Simulation summary

According to PBEsol, Co3Cu in I4/mmm has an average volume per atom of 11 Å³ per atom.